orthorhombic ordered MgP<sub>0.5</sub>Sb<sub>1.5</sub> [Cmc2<sub>1</sub>]
functional: r2SCANh
calculated energy gap: 0.76 eV

monoclinic ordered Sc<sub>0.75</sub>Al<sub>0.25</sub>N [C2/m], (001) in-plane biaxial strain of +1.5%
functional: B3LYP
calculated energy gap: 1.76 eV

orthorhombic RbKAlF<sub>5</sub> [Pmmm], +4.5% [010]/[100] shear strain
functional: DD-RSH-CAM+SOC
calculated energy gap: 13.48 eV

orthorhombic Al<sub>2</sub>B<sub>4</sub>N<sub>3</sub>P<sub>3</sub> [C222], uniaxial [100] strain of +3%
functional: DFT (PBEsol)
calculated energy gap: 0.20 eV

trigonal BiGaSO<sub>6</sub> [P312]
functional: RS-DDH
calculated energy gap: 4.15 eV

trigonal HfTa<sub>2</sub>W<sub>3</sub> [P-3m1]
functional: DFT-LDA
calculated energy gap: 0.00 eV

tetragonal Hf<sub>2</sub>TaCN<sub>2</sub> [I4/mmm]
functional: optB88-vdW
calculated energy gap: 0.00 eV

L21 ZrNi<sub>2</sub>Ga
functional: HSE06 hybrid DFT
calculated energy gap: 0.00 eV
experiment: band gap = 0 eV (L2_1 Heusler, a metal, no gap)

orthorhombic Ta<sub>2</sub>O<sub>5</sub> [Pmmn], (001) in-plane biaxial strain of -1%
functional: HSE06 hybrid DFT
calculated energy gap: 3.97 eV
experiment: unstrained Ta2O5 (phase not stated): band gap = 3.9 eV

hexagonal LuTaP<sub>2</sub> [P6<sub>3</sub>/mmc]
functional: DFT (PBEsol)
calculated energy gap: 0.00 eV

beta-TaNO, (001) in-plane biaxial strain of -2%
functional: DD-r2SCANH
calculated energy gap: 3.04 eV
experiment: unstrained TaNO (P21/c): band gap = 2.5 eV

Cd2Hg2ZnTe5 [R3m]
functional: r2SCAN+D3(BJ)-ATM+SOC
remark: doubtful: the gap is so narrow that the bands may be crossed or inverted
calculated energy gap: 0.07 eV

cubic TiRh<sub>7</sub> [Fm-3m]
functional: HSEsol
calculated energy gap: 0.00 eV

tetragonal Nb<sub>4</sub>TaMo<sub>3</sub> [P4/mmm]
functional: N12
calculated energy gap: 0.00 eV

Cs2Cd2SSe2 [C2/m], +2% biaxial strain in the (100) plane, other dimensions held
functional: DFT (PBEsol)
calculated energy gap: 1.32 eV

MoPt2-type WPt<sub>2</sub>, (001) in-plane biaxial strain of +1%
functional: HSE06 hybrid DFT
calculated energy gap: 0.00 eV